GeORb [I4/mmm, No. 139], under 2 GPa by DFT (r2SCAN) -> relative volume change -8.243 %
POCl3 [Pmn21] by rev-vdW-DF2 -> average volume per atom 27.7 A^3/atom